Computed values

Calculations on the (100) surface of SrMg2InGe in I4mm (9.1 Å film) with DFT (PBEsol) (remark: doubtful) yield a DOS within ~0.2 eV of E$_F$ of 0.405 states/eV per atom.
Calculations on Ga-site Si (Si$_{Ga}$) (site 7 of 7) in Ga$_7$P$_3$As$_3$Sb in No. 44 (1 in 14) with HSE06 hybrid DFT yield a calculated HOMO-LUMO gap of 0.000 eV.
With r2SCAN meta-GGA, we obtain for K5PtAgO2 in P4/mmm a cell parameter a of 5.324 Å, a unit-cell edge length c of 9.196 Å, a calculated density of 3.379 g/cm3, a nearest-neighbor distance averaged over all atoms of 2.570 Å and a mean interatomic distance between platinum and its 2 nearest neighbouring atoms of 2.050 Å.
With DFT (PBEsol), we obtain for the (110) surface of GaTaO4 in C2/m (7.2 Å film) a γ$_{surf}$ of 0.78 J/m^2.
Calculations on a neutral K vacancy in K2HfTaO6 in Fm-3m (40-atom cell) with HSE06 hybrid DFT yield a DOS within ~0.4 eV of E$_F$ of 0.451 states/eV per atom.
Calculations on Cd-site Hg (Hg$_{Cd}$) in ordered Cd$_{0.5}$Zn$_{0.5}$SiP$_2$ in No. 82 (1 in 5) with DD-PBE0 yield a calculated largest eigenvalue gap in the neighborhood of the Fermi level of 2.034 eV and a calculated HOMO-LUMO gap of 2.034 eV.
With r2SCAN meta-GGA, we obtain for Cd substituting for In in Bi3InSe6 in Cmc21 (1 in 4) an energy of substitution of 1.04 eV.
With r2SCAN+SOC, we obtain for the (10-11) surface of Ti2Au2C in R-3m (7.9 Å film) (remark: doubtful: it includes the strain energy of another functional's geometry) a γ$_{surf}$ of 1.69 J/m^2.
With DFT-LDA, we obtain for Mn substituting for Ti in TiB2 in P-3m1 (1 in 18) (remark: doubtful: it includes the strain energy of another functional's geometry) an energy of substitution of 3.29 eV.
Calculations on Cu$_2$Al$_3$Mo in No. 44 with r2SCAN meta-GGA (remark: doubtful: it includes the strain energy of another functional's geometry) yield a MoAl$_5$–MoCu$_5$ mixing energy (R32 endmembers as reference) of -187.2 meV per atom.
With HSE06 hybrid DFT, we obtain for WCo$_2$Si$_2$(100) surface in No. 139 (3.5 Å film) (remark: doubtful) a work function φ of 4.68 eV.
Calculations on C substituting for P in Ti4N2PSb in P-6m2 (1 in 4) with r2SCAN meta-GGA yield a cell parameter a of 3.183 Å, a unit-cell edge length c of 11.89 Å, a ⟨d$_{NN}$⟩ (dopant site, 6-fold coordination) of 2.325 Å and an atomic volume change ΔΩ/Ω$_0$ of -1.967 %.
With OFR2, we obtain for SnVS$_2$Se$_2$ in No. 10 a DOS within ~0.2 eV of E$_F$ of 0.585 states/eV per atom, a spin polarisation near the Fermi level of 60.02 % and a maximum local spin moment of 1.052 μ_B.
Calculations on a neutral Mn-on-In antisite defect (Mn$_{In}$) in In$_2$MnZr$_6$ in No. 189 (27-atom cell, from the pure elements) with r2SCAN meta-GGA yield a formation enthalpy of 2.24 eV.
Calculations on AlAu$_4$Pd(010) surface in No. 38 (8.0 Å film) with SevenNet-0 (machine-learned potential) yield a γ$_{surf}$ of 0.89 J/m^2.
With DFT-LDA, we obtain for Au substituting for Ta (site 1 of 2) in TaSe3 in P21/m (1 in 12) (remark: doubtful: it includes the strain energy of another functional's geometry) an energy of substitution of 4.87 eV.